First-principles data

Within Eliashberg theory (on r2SCAN's linear response, with PBEsol's spin-orbit correction), Ni3Sn4 in C2/m is found to have a Sommerfeld coefficient γ (r2SCAN, SOC-corrected where applicable) of 7.90 mJ/(mol K²), an anisotropic Eliashberg T_c (r2SCAN, with any spin-orbit correction) of 0.0 K, an EPC constant λ of 0.27, an isotropic Eliashberg T_c (r2SCAN, SOC-corrected where applicable) of 0.0 K, a r2SCAN λ⟨ω²⟩ with spin-orbit correction where applied of 72 meV² and a logarithmic average phonon frequency ω_log of 14.3 meV. Within r2SCAN+U, α-vanadium(IV) oxide sulfate is found to have a bulk modulus B_0 of 50 GPa. Within an optimally tuned hybrid (PBE-based), Be₂PH in R3̄m is found to have a theoretical difference between the minimum direct gap and the fundamental gap with the optimally tuned hybrid functional of 0.93 eV, a tuned SR EXX fraction of 26.0 % and a Wannier spread Ω of the orbital used for tuning of 2.65 Å². potassium pentaselenide (K₂Se₅) in C2/m was studied in HSE06, where its theoretical electronic band gap equals 1.36 eV.